Task: estimate the DFT (PBEsol) result for Ag2InScO4 (P-3m1, #164) (remark: without LO-TO splitting).
Answer: highest Γ-point phonon frequency 659 1/cm

Task: estimate the DFT (PBE) result for ErCoSi3 (Cmmm, #65).
Answer: lattice parameter along the a axis 3.908 Å, lattice parameter b 21.01 Å and lattice constant c 3.934 Å

Task: estimate the DFT (LDA) result for Ta2Nb2V2C5N (Pm) (+1% biaxial strain in the (001) plane).
Answer: D(E) averaged from about 0.4 eV below to about 0.4 eV above E_F 0.458 states/eV per atom

Task: estimate the hybrid DFT (HSE06) result for Hf3SiO8 (C2/m).
Answer: calculated bandgap 4.26 eV

Q: What does DFT (r2SCAN) give for Ti2HfO5 (Cm)?
A: The average volume per atom is 11.8 A^3/atom.

Q: What does PBEsol0 give for CdHgI4 (C2/m, #12)?
A: The calculated lowest direct band-gap energy E_dir is 2.533 eV.

Q: What does PBE+D3(BJ) give for WMo3S8 (P-6m2, #187)?
A: The conduction-band effective mass is 0.59 m₀.

Q: What does PBE+U give for Na2Mn2O3F2 (C2/m, #12)?
A: The largest single-site spin moment (m_max) is 3.990 μ_B.